Compound  Space group  Case  Method  Mean density of states in a window of roughly ±0.4 eV centred on E_F [states/eV per atom]
HfTa₅C₆  P4/mmm, No. 123  Si substituting for C (site 3 of 4), substitution level 1/24  SOGGA  0.301
Sn₃Ge₈Si₃  Cm, No. 8  Al substituting for Ge (site 5 of 8), substitution level 1/16  DFT-LDA  0.135